SrPd2Ga (R-3m); GGA-PBEsol; lowest optical phonon at the zone centre (negative if imaginary): 77.57 cm⁻¹; resistivity from phonons at 300 K (in the basal plane): 8.786 μΩ cm; resistivity from phonons at 300 K (along c): 41.26 μΩ cm; electron-phonon coupling constant λ: 0.365; electrons' mean free path at 300 K: 9.537 nm